Calculated properties

second intermediate in the aqueous cleavage of the Sn-O bond of Sn(OH)3-OSn(OH)3 (a cluster model of SnO2) by H2O2 (keeping its O-O bond), 3 further explicit waters, etchant at 1 mol/L, a path on which the metal first binds the new group; at this point: with the bond whole and a new group other than water on the metal by ωB97M-V/SMD//B3LYP-D4 => Sn–O(leaving group) Wiberg bond index 0.43, IAO partial charge of the central Sn 1.95 e, net atomic charge of the leaving O from IAO population analysis -0.86 e
amorphous In-Ga-Zn oxide (In:Ga:Zn = 2:1:1), O atom (bonded to 3 In; 1.53 Å from the defect) at interstitial H (charge +1; as a hydroxyl; nearest metals Zn at 2.4 Å, Ga at 2.5 Å, In at 2.6 Å, In at 2.7 Å and In at 2.7 Å) by HSE06 on r2SCAN geometries (remark: such values missed their lab check; a learned potential made the glass) => ¹⁷O quadrupolar coupling constant C_Q 3.76 MHz
(101) surface of α-cristobalite SiO2 with a single-silanol density of 4.9 nm⁻², Hf atom (bonded to 4 Br, and to 2 O of the surface) of intact adsorbed HfBr4, areal coverage of 0.61 per square nanometer by HSE06 ΔSCF on r2SCAN+rVV10 geometries (remark: its lab check passed, but had no case like this; its calibration, in a metal, may not carry over; less sure for a transition metal in a compound) => Hf 4f7/2 core ionization energy (relative to the vacuum level of the surface with no adsorbate, calibrated using one experimental peak) 23.14 eV
silyl-transfer reaction AlH(CH3)2 + SiH2Cl2 → AlH(SiHCl2)(CH3) + CH4 in the gas phase by transition-state theory with Eckart tunneling on ωB97M-V//ωB97X-D3(BJ) (remark: not checked against measurements) => common logarithm of the limiting high-pressure reaction probability per collision at 100 °C -23.2, common logarithm of the limiting high-pressure reaction probability per collision at 200 °C -19.5, common logarithm of the limiting high-pressure reaction probability per collision at 300 °C -17.0, common logarithm of the limiting high-pressure reaction probability per collision at 400 °C -15.2